Compound & Space group & Method & V/N [Å3/atom] \\
\hline
RbCsI2O6 & Pm & SevenNet-0 (machine-learned potential) & 20.9 \\